[r2SCAN] MgAu6Zn5 (#65): enthalpy of formation = -0.3 eV/atom